First-principles data

Calculations on trigonal RhPt$_{4}$Cu$_{7}$ (No. 164) with DFT (PBEsol) yield a mean density of states in a window of roughly ±0.4 eV centred on E$_{F}$ of 0.562 states/eV per atom.